{"formula": "a-HfO2 with 6.7 OH groups per nm² after chemisorption of Ru(PhEt)(Et-chd) at a surface O-H site to form O-Ru(PhEt)(Et-chd·H)*", "case": "reaction Ru(PhEt)(Et-chd·H)* + H2 → RuH(PhEt)(Et-chd·H)* + H* (with that H on an atom that held the fragment), lateral cell area 1.19 nm², under 10 Pa of gas", "xc": "transition-state theory on optB88-vdW//r²SCAN+rVV10", "remark": "not checked against measurements; a lower path may exist; one patch of a glass that a learned potential made; the precursor's own reaction is doubtful; the product can fall back, so it assumes a further step that takes 1 s; with estimated vibrations", "log10 of the site-normalized net reaction rate in s⁻¹ at 150 °C, with competing channels neglected": -23.1, "log10 of the site-normalized net reaction rate in s⁻¹ at 250 °C, with competing channels neglected": -20.7, "log10 of the site-normalized net reaction rate in s⁻¹ at 350 °C, with competing channels neglected": -19.1, "log10 of the site-normalized net reaction rate in s⁻¹ at 450 °C, with competing channels neglected": -17.9}
{"formula": "OH-terminated amorphous SiO2 (4.1 OH nm⁻²)", "case": "reaction O-H* + Cu(hfac)2 → O-Cu(hfac)* + Hhfac (Cu(hfac)2 = bis(hexafluoroacetylacetonato)copper) at a full inhibitor layer of (dimethylamino)trimethylsilane (bound by SiMe3(NMe2) + H* → SiC3H9* + C2H7N; 2.8 per nm²), less one molecule per cell,, surface cell area 1.45 nm²", "xc": "optB88-vdW//r²SCAN+rVV10", "remark": "not checked against measurements; one patch of a glass that a learned potential made; the slab has a lower form", "adsorbed-product state energy with respect to the isolated reactants [eV]": -0.25, "ΔE, separated reactants → separated products [eV]": 0.58}
{"formula": "bare Cu(111)", "case": "reaction C8H17S* + H2 → OctSH + H* at a full inhibitor layer of 1-octanethiol (bound by OctSH → C8H17S* + ½ H2; 6.1 per nm²), 1.48 nm² cell", "xc": "r²SCAN+rVV10", "remark": "this method missed its lab check on layers' densities and losses; a higher saddle may lie on the way", "saddle-point energy relative to the isolated reactants [eV]": 1.19, "largest on-path barrier, referenced to a local minimum along the path [eV]": 0.83}
{"formula": "bare Ru(0001)", "case": "H2O adsorbed on a full inhibitor layer of trimethylamine (bound by NMe3 → C3H8N* + ½ H2; 3.2 per nm²), 1.57 nm² cell", "xc": "rev-vdW-DF2//r²SCAN+rVV10", "remark": "r2SCAN+rVV10 missed its lab check on layers' densities and losses; includes a rearrangement of the surface", "energy of molecular adsorption, with negative values meaning bound [eV]": -0.50}
{"formula": "bare TiN(100) surface", "case": "H2 adsorbed on a full inhibitor layer of 1-hexyne (bound by BuCCH → C6H9* + ½ H2; 5.6 per nm²), surface cell area 1.78 nm²", "xc": "optB88-vdW//r²SCAN+rVV10", "remark": "r2SCAN+rVV10 missed its lab check on layers' densities and losses", "energy of molecular adsorption, with negative values meaning bound [eV]": -0.31}
{"formula": "clean (110) facet of W", "case": "reaction MoO2Br2 → MoO2Br* + Br* at a full inhibitor layer of butanethiol (bound by BuSH → C4H9S* + ½ H2; 6.1 per nm²), lateral cell area 1.48 nm², under 10 Pa of gas", "xc": "transition-state theory on optB88-vdW//r²SCAN+rVV10", "remark": "not checked against measurements; from a constrained structure, not a true saddle; the adsorbed precursor is ionized, so this holds only at about one per cell; the inhibitors move aside, over an unknown barrier; the top may be a constrained point on the way into the layer; with estimated vibrations", "activation energy for reaction out of the adsorbed state from the Arrhenius equation at 400 °C [eV]": 3.04, "log10 of the rate constant from the adsorbed state in s⁻¹ at 400 °C": -10.6}
{"formula": "amorphous MoO3 with an OH density of 4.1 nm⁻², as a model of native Mo oxide", "case": "reaction O-[C3H9Si]* + MoCl5 → O-MoCl4* + [C3H9Si]Cl at a full inhibitor layer of (dimethylamino)trimethylsilane (bound by SiMe3(NMe2) + H* → SiC3H9* + C2H7N; 2.7 per nm²), surface cell area 1.46 nm²", "xc": "optB88-vdW//r²SCAN+rVV10", "remark": "not checked against measurements; an unconfirmed saddle; one patch of a glass that a learned potential made", "saddle-point energy relative to the isolated reactants [eV]": 1.85, "surface reaction barrier starting from the adsorbed state [eV]": 2.72}
{"formula": "clean (110) facet of Mo", "case": "reaction C8H20NSi* + H2 → SiMe2(nBu)(NMe2) + H* at a full inhibitor layer of butyl(dimethylamino)dimethylsilane (bound by SiMe2(nBu)(NMe2) → SiC8H20N* + ½ H2; 2.0 per nm²), lateral cell area 1.54 nm², under 10 Pa of gas", "xc": "transition-state theory on rev-vdW-DF2//r²SCAN+rVV10", "remark": "r2SCAN+rVV10 missed its lab check on layers' densities and losses; a barrierless path may exist; a higher saddle may lie on the way", "log10 of the reverse rate constant in s⁻¹ at 250 °C": 8.9, "log10 of the reactive sticking probability at 250 °C": -2.7}